First-principles data

Within hybrid DFT (HSE06), CeIrAl4Ga2 (P4/mmm) (at 3 GPa) is found to have an average DOS within approximately ±0.2 eV of the Fermi level of 0.307 states/eV per atom.
Within DFT (r2SCAN), Hf2MnCo3 (No. 166) (-1% biaxial strain parallel to (0001)) is found to have an average DOS within approximately ±0.2 eV of the Fermi level of 0.634 states/eV per atom, a spin polarization around the Fermi energy of -25.33 % and a largest local magnetic moment (spin contribution) of 2.815 μ_B.
Within hybrid DFT (HSE06), BaPtPb3 (I4mm) (remark: doubtful) is found to have an average DOS within approximately ±0.2 eV of the Fermi level of 0.295 states/eV per atom.
Within OFR2, Cs4PtO4 (C2/m) is found to have an average DOS within approximately ±0.2 eV of the Fermi level of 1.320 states/eV per atom.
Within hybrid DFT (HSE06), Ta3Mo5 (No. 44) is found to have an average DOS within approximately ±0.2 eV of the Fermi level of 0.404 states/eV per atom.
In3GaNSb3 (Pm) was studied in DFT (r2SCAN), where its average DOS within approximately ±0.2 eV of the Fermi level equals 0.111 states/eV per atom.
Ir2CoAl2 (No. 139) was studied in DFT-PBEsol, where its average DOS within approximately ±0.2 eV of the Fermi level equals 1.138 states/eV per atom, its spin polarization around the Fermi energy equals -62.74 % and its largest local magnetic moment (spin contribution) equals 1.764 μ_B.
V8CrW (No. 12) was studied in DFT-PBEsol, where its average DOS within approximately ±0.2 eV of the Fermi level equals 1.358 states/eV per atom, its Voigt–Reuss–Hill shear modulus equals 52.34 GPa, its VRH Young's modulus equals 145.3 GPa, its Poisson's ratio (Hill) equals 0.388, its longitudinal wave velocity of the polycrystalline aggregate equals 5.904 km s⁻¹ and its shear sound speed (polycrystalline) equals 2.525 km s⁻¹.